Calculations on Ga6Se5S (P3m1, no. 156) with PET-OMAD-S+D3(BJ) (machine-learned potential) yield a V/N of 22 Å³/atom.
With EV93, we obtain for In3Al2P2As3 (Imm2, no. 44) a direction-averaged hole mass mh (harmonic mean) of 0.232 m₀.
Calculations on NbWMoSe6 (P3m1) with GFN1-xTB (tight binding) (remark: doubtful: it relaxed to a cell whose proportions differ from the given one's by over 8%) yield a mean density of states in a window of roughly ±0.2 eV centred on EF of 0.533 states/eV per atom, an isotropic shear modulus μ (Hill approximation) of 28.27 GPa, a VRH Young's modulus of 72.45 GPa, an elastic modulus C11 of 134.9 GPa, an elastic modulus C12 of 31.25 GPa and an elastic modulus C13 of 18.95 GPa.
With PBEsol, we obtain for MnCoP (P-62m, no. 189) (in the unit cell of MnRhP) a bulk modulus K of 84 GPa.
With PBEsol, we obtain for NaLiGeTeO6 (R3) (+2% biaxial strain in the (0001) plane, other dimensions held) an average electron effective mass of 0.47 m₀.
Calculations on Ta3MoSe8 (Imm2, no. 44) with r2SCAN+D3(BJ) yield a mean density of states in a window of roughly ±0.4 eV centred on EF of 0.557 states/eV per atom.
Calculations on Li2HgSiS3Se (Cc, no. 9) with PET-OMat-S (machine-learned potential) yield a bulk modulus K of 37 GPa.
With PET-MAD-S 1.6 (machine-learned potential), we obtain for Ge3Sn2SiN8 (Pm) an isotropic shear modulus μ (Hill approximation) of 60.83 GPa, a VRH Young's modulus of 159.1 GPa, a νH of 0.308, an empirical Vickers hardness estimate of 9.186 GPa, a vL (polycrystal) of 6.425 km s⁻¹ and a polycrystalline shear wave velocity of 3.385 km s⁻¹.
Calculations on Ti2ZrS2Se4 (P3m1, no. 156) with r2SCAN+D3(BJ) (remark: doubtful: the gap is so narrow that the bands may be crossed or inverted) yield a theoretical smallest direct gap of 0.812 eV.
Calculations on TlBiSTe (R3m, no. 160) (in the unit cell of KBiSTe) with ωB97X yield a theoretical smallest direct gap of 4.765 eV.
With PBEsol, we obtain for LuNbO4 (I41/amd) a V/N of 14 Å³/atom.
Calculations on Sn2Pb2SSe3 (P3m1, no. 156) with HSE06 yield a theoretical smallest direct gap of 1.346 eV.
With HSE06@PBE, we obtain for ZrSnSe2S2 (P-4, no. 81) (at 3 gigapascals) a theoretical Eg of 1.9 eV.
With MACE-MPA-0 (machine-learned potential), we obtain for Ti6ZnSn (P4/mmm) (-2% uniaxial strain along [001]) a strain energy Es of 0.808 meV atom⁻¹ and a uniaxial stress σ (positive in tension) of -0.730 GPa.
With HSE12s, we obtain for L12 Pt3Sn (Pm-3m, no. 221) (uniaxial strain ε = +1% along [111]) a theoretical Eg of 0.0 eV.
With PBEsol, we obtain for ScSnO (P4/nmm, no. 129) a theoretical density of 5.822 g/cm3, an average nearest-neighbor distance ⟨dNN⟩ of 2.391 Å, a unit-cell parameter a of 3.745 Å, a c-axis lattice parameter of 7.307 Å and an average distance from the Sc site to its 4 nearest neighbors of 2.092 Å.
Calculations on NbWCu2Al4 (C222, no. 21) (P-4m2 ordered phase) with r²SCAN yield a V/N of 15 Å³/atom.
With r²SCAN, we obtain for Sc4Pt2PdNi (R-3m, no. 166) a mean density of states in a window of roughly ±0.2 eV centred on EF of 0.604 states/eV per atom.
Calculations on Hf2Zr2TiS10 (R3m, no. 160) with r²SCAN yield a theoretical Eg of 0.0 eV.
Calculations on Cu2MnGaSe4 (I-42m, no. 121) with PBEsol yield a magnetic moment per atom of 0.5 μB per atom.
With HSE06, we obtain for Cd2ScBiO6 (R3, no. 146) a formation energy per atom of -1.7 eV atom⁻¹.
With r²SCAN, we obtain for CsSiH (P21/m, no. 11) a V/N of 27 Å³/atom.
With PBEsol+DMFT, we obtain for HfZrTi2Ge8 (Pmm2, no. 25) a theoretical Eg of 0.0 eV.
Calculations on Ag3AlF8 (C222, no. 21) (uniaxial strain ε = +2% along [100]) with r2SCAN-L yield a theoretical Eg of 0.0 eV.